First-principles data

rutile SnO₂ by LAK => calculated Eg 1.93 eV [measured: band gap 3.7 eV (n-type)]
HfAl₃B₈ in P6/mmm by optB88-vdW => calculated Eg 0.00 eV